Computed values

A defect pair of Al-site Li and Al-site Mg in wurtzite AlN (net charge -1, S = 1 spin state, roughly Cs-symmetric) was studied in HSE, where its net unpaired spin on all aluminum atoms combined equals 0.00 electrons, its net unpaired spin on all lithium atoms combined equals 0.07 electrons, its net unpaired spin on all magnesium atoms combined equals 0.00 electrons and its net unpaired spin on all nitrogen atoms combined equals 1.92 electrons. Within DD-PBE0 on HSE06 geometries, Mg on Al's site next to Zn on Al's site in α-Al2O3 (R-3c) (charge -1, spin 1/2, about C1 symmetry) (remark: HSE06, which gave the structure, may spread the hole too far) is found to have a net unpaired spin on all aluminum atoms combined of -0.01 electrons, a net unpaired spin on all magnesium atoms combined of 0.00 electrons, a net unpaired spin on all oxygen atoms combined of 0.93 electrons and a net unpaired spin on all zinc atoms combined of 0.09 electrons. Within HSE, Al on Zr's site next to Sc on Zr's site in monoclinic ZrO2 (P21/c) (charge -1, spin 1/2, about C1 symmetry) (remark: this charge is never the stable one) is found to have a net unpaired spin on all aluminum atoms combined of -0.01 electrons, a net unpaired spin on all oxygen atoms combined of 1.03 electrons, a net unpaired spin on all scandium atoms combined of -0.01 electrons and a net unpaired spin on all zirconium atoms combined of -0.01 electrons.